First-principles data

Compound  Symmetry  System  Theory  Remark  Result
freestanding (111)-oriented monoclinic HfO₂ (P21/c) thin film with a thickness of 5 cation layers  -  exchange of one O for 2 Cl on both faces, 1 per face per 49 Å² cell  one-shot HSE06 on r²SCAN+rVV10 orbitals and geometries  not checked against measurements; the k-mesh can miss a band edge  average ionization potential of the two surfaces 8.28 eV; electron affinity averaged over both surfaces 3.17 eV; calculated bandgap energy (counting any surface states) 5.11 eV
a single Mo adatom on Co(10-10)  -  -  transition-state theory on r²SCAN+rVV10 with RPBE's prefactor  this method missed its lab check on barriers; functionals disagree on its spin  per-path rate constant for hopping in the direction with the second-lowest barrier at 25 °C 3.1e-05 s⁻¹; per-path rate constant for hopping in the direction with the second-lowest barrier at 100 °C 0.073 s⁻¹; per-path rate constant for hopping in the direction with the second-lowest barrier at 250 °C 510 s⁻¹; per-path rate constant for hopping in the direction with the second-lowest barrier at 400 °C 70000 s⁻¹
elemental silicon  -  substitutional Cu impurity, charge -2, spin 1/2, about Cs symmetry, nucleus: Si with 1 Cu at 2.27 Å and 3 Si at 2.33 to 2.37 Å, 3.61 Å from the atom with the most spin, mean of 2 alike  r²SCAN on HSE06 geometries  the isotropic part lacks core polarization  isotropic hyperfine constant a(²⁹Si) -46.0 MHz; A_dip(²⁹Si) (A∥ = A_iso + 2A_dip) -7.26 MHz
gaseous WCl4(OH)  -  name: tetrachloro(hydroxo)tungsten  binary-encounter-Bethe (BEB) theory on Hartree-Fock orbitals with an ωB97M-V threshold  not checked against measurements; Hartree-Fock's electronic state may differ from DFT's  total ionization cross section at an incident electron energy of 70 eV 17.2 Å²; total ionization cross section at an incident electron energy of 100 eV 16.8 Å²; total ionization cross section at an incident electron energy of 200 eV 13.4 Å²; total ionization cross section at an incident electron energy of 500 eV 7.89 Å²; total ionization cross section at an incident electron energy of 1000 eV 4.79 Å²
Al6 cluster adsorbed on graphene  -  lowest-lying isomer found, unreacted with the support  rev-vdW-DF2  the same calculation in r2SCAN+rVV10 missed its lab check; the program warned about an electronic state  energy per atom to break the cluster up completely into isolated adatoms on the surface 0.88 eV; energy per metal atom referenced to the bulk phase of the metal 1.37 eV; binding energy per atom relative to free atoms (positive = bound) 1.98 eV; fragmentation energy into adsorbed clusters of 4 and 2 atoms 3.12 eV; fragmentation energy into adsorbed clusters of 3 and 3 atoms 3.45 eV
reaction of SiH₂Cl₂ with Si₂H₆ to form SiH₃SiHCl₂ and SiH₄ in the gas phase  -  -  ωB97X-D3(BJ)  -  Si-Si distance (new bond in the first product) 2.32 Å; Si-Si Mayer bond order (new bond in the first product) 0.93; Hirshfeld atomic charge of the silicon at the reaction centre in the first product 0.26 e; length of the newly formed Si–H bond in the second product 1.48 Å; Si-H Mayer BO (bond formed, product 2) 0.96; Hirshfeld (stockholder) charge on the second product's Si atom 0.29 e
Si-terminated tetragonal MoSi₂(112) with subsurface interstitial B  -  B areal density 1.2 nm⁻², energetically preferred site between 2.15 and 4.3 Å deep  rev-vdW-DF2  -  vibrational wavenumber of B in the frozen host (lowest of its three modes) 471 cm^-1; B vibrational frequency (second highest of three modes, frozen lattice) 561 cm^-1; frequency ν of the stiffest of the three localized B modes with the host held fixed 685 cm^-1
cubic indium monophosphide  F4̄3m  Si_In at the P core of the 30° Shockley partial dislocation, Burgers vector 1/6⟨112⟩, line along ⟨110⟩, glide plane (111), core structure: glide set, with its core atoms paired along the line, one defect per 16.7 Å of line  HSE06 on r²SCAN geometries  the same calculation in r2SCAN missed its lab check in Si; includes the potential of a charged line, which depends on the cell  defect–dislocation interaction energy, attraction counted as positive, Fermi energy 0.55 eV above the valence band edge 0.24 eV; defect–dislocation interaction energy, attraction counted as positive, Fermi energy 1.29 eV above the valence band edge 0.77 eV
AlCl* + H* → HCl* + Al* on Al₃Ti(110) (Al termination)  -  -  optB88-vdW//rev-vdW-DF2  this method puts whole depositions too far uphill  ΔE_rxn (species adsorbed separately) 1.64 eV
electron-impact cracking of IrF₂(OH) gas to IrF₂⁺ + OH + 2e⁻  -  -  PBE0-D3(BJ)//ωB97X-D3(BJ)  not checked against measurements  thermodynamic threshold (T = 0 K) 13.05 eV
InGaZnO₄ in a low-density amorphous state at 5.24 g/cm³  -  Ga atom (bonded to 4 O; 3.79 Å from the defect) at interstitial H (charge -1; as a hydroxyl; nearest metals Zn at 2.5 Å, In at 2.7 Å, In at 2.7 Å, Zn at 3.1 Å and In at 3.3 Å)  r2SCAN meta-GGA  not checked against measurements; a learned potential made the glass; it may ionize in a larger cell; metals trap two of the electrons, and in HSE06 such forms are almost never as stable as charge +1; includes a lasting rearrangement of the glass; without the cell's charged background, about 0.2 eV higher per unit of positive charge; with the core hole its sign may differ  Ga 1s binding energy shift without final-state effects, relative to the Ga average in the defect-free film 0.21 eV; Ga 1s binding energy shift in the initial-state approximation, relative to the same atom without the defect 0.14 eV
tetragonal zirconium trialuminide  I4/mmm  Al-site W, Al 4e site, D0_23 structure  r2SCAN meta-GGA  -  defect relaxation volume (200-site supercell) 0.6 Å^3; separation between the defect atom and its nearest Al neighbour 2.86 Å; displacement of the W defect atom from its site center 0.09 Å; Bader net charge of the tungsten atom forming the defect -1.53 e